First-principles data

## Cs3PmU2S6 (C2/m)
r²SCAN+rVV10 results
U-site m_spin magnitude (incl. SOC, excl. 4f moments): 2.37 μ_B
total spin magnetization (SOC included, 4f moments excluded): 5.73 μB per formula unit